DFT results

KRhTe2 in P-3m1, Ru substituting for Rh, 1 in 9; DFT (r2SCAN); substitution energy E_sub: 1.17 eV
triiron carbide in R-3c, point defect B_C, 1 out of 8; DFT-PBEsol; a: 4.567 angstrom; c-axis lattice parameter: 12.85 angstrom; average of the 6 shortest interatomic distances from the doping site: 1.939 angstrom; per-atom volume change ΔV/V0: 0.630 %
Hg2MgSSe2(110) in Cmc21, 12.6 Å thick layer; HSE12; ionisation energy: 6.36 eV
Ag2Al4Cu in Imm2, neutral point defect V_Al (next to 5 Ag, 3 Al and 4 Cu), 35 atoms per supercell; rev-vdW-DF2; electronic DOS in a window of about ±0.4 eV centered on the Fermi energy: 0.333 states/eV per atom
WAlO4 in Cmmm, La substituting for W, 1 in 4; hybrid DFT (HSE06); substitution energy E_sub: -2.57 eV
Y8GeAs3Te3 in R-3m, neutral C interstitial, 30-atom cell; DFT (LDA); electronic DOS in a window of about ±0.4 eV centered on the Fermi energy: 0.345 states/eV per atom
monoclinic fergusonite lutetium orthoniobate, point defect Gd_Lu, 1 out of 4; hybrid DFT (HSE06); calculated largest gap near EF: 5.143 eV; calculated energy gap between occupied and unoccupied states: 5.143 eV; M_tot per cell: 7 μB; highest spin moment of any atom: 6.841 μB
gallium mononitride in P42/mnm, neutral point defect V_Ga, supercell of 32 atoms, under gallium-rich conditions; DFT (r2SCAN); formation energy: 7.34 eV
S2Se2SnTi in P-3m1, neutral point defect S_Sn, 54 atoms per supercell; r2SCAN+rVV10; calculated largest gap near EF: 0.237 eV; calculated energy gap between occupied and unoccupied states: 0.237 eV
InAu2Sb in P4/mmm; DFT (r2SCAN); a: 4.013 angstrom; c-axis lattice parameter: 5.719 angstrom
MgAg6Bi in P-6m2, neutral Ag vacancy (site 1 of 2), 24-atom cell; vdW-DF-cx; electronic DOS in a window of about ±0.4 eV centered on the Fermi energy: 0.343 states/eV per atom
O2STeZr2 in Imma; DFT (r2SCAN) (remark: doubtful: it includes the strain energy of another functional's geometry); ΔH_mix relative to ZrOTe (P4/nmm) and ZrOS (P4/nmm): 33.31 meV per atom
coloradoite (mercury(II) telluride), point defect Co_Hg, 1 out of 16; DFT-PBEsol (remark: doubtful: the moment doesn't fit the electron count, so bands are partly filled on this k-mesh); M_tot per cell: 2.852 μB; highest spin moment of any atom: 1.888 μB
Ac2MgO4(100) in I4/mmm, 9.8 Å thick layer; DFT-PBEsol; surface energy per unit area: 1.16 J m⁻²
B2BaO6V in R-3, point defect Al_B, 1 out of 8; DFT (r2SCAN); M_tot per cell: 4 μB; highest spin moment of any atom: 0.963 μB
AlCo4Ga2Mn in P4/mmm; DFT-PBEsol; total magnetic moment per atom: 0.54 Bohr magnetons per atom